compound  symmetry  measured  functional  remark  ΔEf [eV/atom]
Al4P3As  I-42m  -  PBEsol  -  -0.54
PdAg5Sn2  Pmm2  -  PBE  -  -0.10
Cd2VO4  I4/mmm  -  PBEsol  doubtful  -1.54
BaZrO2Cl2  P4mm  -  PBEsol  -  -2.70
gamma'-MoC  P63/mmc  MoC (phase not stated): formation enthalpy = -28.5 kJ/mol (298.15 K)  PET-MAD-S 1.6 (machine-learned potential)  -  -0.08
YNbO4  Cmmm  -  SevenNet-0 (machine-learned potential)  -  -2.99
ordered AlP0.5As0.5  Cm  -  PBE  doubtful: it includes the strain energy of another functional's geometry  -0.55
ordered Sc0.8Al0.2N  R-3m  -  r²SCAN  doubtful: it includes the strain energy of another functional's geometry  -2.02